Relaxed structures from a DFT study of the reaction GaCl(g) → GaCl* (adsorption of a growth species) on clean GaP(110)

They can include metastable forms, forms that only their symmetry keeps from distorting, and reference structures, such as a clean host or a free molecule. Many lattices were held, and may come from another functional. Learned potentials proposed many of the starting structures, and made any amorphous part.

A slab (1 Cl, 31 Ga, 12 H and 30 P atoms), relaxed in r2SCAN+rVV10 with the first 24 atoms held:
74
Lattice="11.5332 0 0 0 10.8736 0 0 0 25" pbc="T T F"
H 1.922 3.625 6
H 5.767 3.625 6
H 9.611 3.625 6
H 1.922 9.062 6
H 5.767 9.062 6
H 9.611 9.062 6
H 0 0.534 6.114
H 3.844 0.534 6.114
H 7.689 0.534 6.114
H 0 5.97 6.114
H 3.844 5.97 6.114
H 7.689 5.97 6.114
P 0 1.359 7.282
P 3.844 1.359 7.282
P 7.689 1.359 7.282
Ga 1.922 2.718 7.282
Ga 5.767 2.718 7.282
Ga 9.611 2.718 7.282
P 0 6.796 7.282
P 3.844 6.796 7.282
P 7.689 6.796 7.282
Ga 1.922 8.155 7.282
Ga 5.767 8.155 7.282
Ga 9.611 8.155 7.282
P 1.921 4.013 9.219
P 5.763 4.021 9.209
P 9.616 4.016 9.216
Ga 0.002 5.379 9.184
Ga 3.839 5.376 9.182
Ga 7.692 5.373 9.177
P 1.92 9.445 9.222
P 5.766 9.447 9.216
P 9.614 9.445 9.221
Ga 0 10.809 9.18
Ga 3.842 10.805 9.177
Ga 7.691 10.8 9.164
P 0.008 1.276 11.133
P 3.838 1.278 11.122
P 7.69 1.311 11.081
Ga 1.924 2.662 11.128
Ga 5.747 2.656 11.101
Ga 9.631 2.654 11.116
P 3.838 6.713 11.132
P 7.695 6.706 11.118
P 11.529 6.703 11.14
Ga 1.916 8.079 11.124
Ga 5.766 8.061 11.103
Ga 9.614 8.078 11.124
P 5.759 4.053 13.014
P 5.767 9.433 13.007
P 9.61 9.423 13.049
Ga 7.693 10.781 12.964
P 9.604 4.014 13.056
P 1.929 4.054 13.057
Ga 7.689 5.415 13.122
P 1.922 9.452 13.056
Ga 3.853 10.802 13.09
Ga 11.519 10.796 13.103
Ga 3.853 5.445 13.16
Ga 11.524 5.413 13.161
Ga 1.907 2.291 14.547
Ga 5.652 2.322 14.509
Ga 9.698 2.266 14.572
Ga 1.931 7.718 14.614
Ga 9.601 7.848 14.819
Ga 5.826 7.873 14.784
P 7.634 1.206 15.019
P 7.7 6.535 15.148
P 0.03 1.099 15.188
P 3.819 1.124 15.161
P 0.007 6.593 15.197
P 3.882 6.639 15.209
Ga 7.023 9.887 16.086
Cl 9.306 9.366 16.677

A slab (1 Cl, 31 Ga, 12 H and 30 P atoms), relaxed in r2SCAN+rVV10 with the first 24 atoms held:
74
Lattice="11.5332 0 0 0 10.8736 0 0 0 25" pbc="T T F"
H 1.922 3.625 6
H 5.767 3.625 6
H 9.611 3.625 6
H 1.922 9.062 6
H 5.767 9.062 6
H 9.611 9.062 6
H 0 0.534 6.114
H 3.844 0.534 6.114
H 7.689 0.534 6.114
H 0 5.97 6.114
H 3.844 5.97 6.114
H 7.689 5.97 6.114
P 0 1.359 7.282
P 3.844 1.359 7.282
P 7.689 1.359 7.282
Ga 1.922 2.718 7.282
Ga 5.767 2.718 7.282
Ga 9.611 2.718 7.282
P 0 6.796 7.282
P 3.844 6.796 7.282
P 7.689 6.796 7.282
Ga 1.922 8.155 7.282
Ga 5.767 8.155 7.282
Ga 9.611 8.155 7.282
P 1.922 4.025 9.207
P 5.771 4.013 9.221
P 9.605 4.012 9.22
Ga 3.852 5.373 9.179
Ga 7.689 5.376 9.181
Ga 11.524 5.371 9.179
P 1.921 9.444 9.206
P 5.771 9.446 9.224
P 9.606 9.446 9.224
Ga 0 10.804 9.172
Ga 3.843 10.803 9.168
Ga 7.689 10.814 9.183
P 0 1.299 11.102
P 3.844 1.304 11.091
P 7.692 1.292 11.133
Ga 1.918 2.672 11.106
Ga 5.769 2.66 11.129
Ga 9.615 2.666 11.134
P 3.852 6.699 11.128
P 11.518 6.697 11.128
Ga 1.915 8.042 11.076
Ga 5.772 8.066 11.119
Ga 9.603 8.069 11.12
P 7.687 6.681 11.151
P 1.916 9.408 12.944
P 1.918 4.086 13.025
P 5.762 9.454 13.038
P 9.615 9.458 13.039
Ga 0.032 10.787 13.023
Ga 3.807 10.772 12.986
P 5.731 3.996 13.097
P 9.645 4.01 13.098
Ga 7.687 10.802 13.086
Ga 7.688 5.348 13.16
Ga 0.007 5.471 13.187
Ga 3.839 5.454 13.175
Ga 1.881 2.342 14.5
Ga 5.795 2.222 14.606
Ga 9.598 2.228 14.593
Ga 5.764 7.709 14.584
Ga 9.632 7.722 14.591
Ga 1.946 8.09 14.89
P 0.057 1.089 15.113
P 3.751 1.102 15.058
P 7.693 1.057 15.197
P 7.698 6.588 15.17
P 0.05 6.687 15.21
P 3.82 6.659 15.195
Ga 2.175 10.202 16.31
Cl 2.165 0.098 18.329
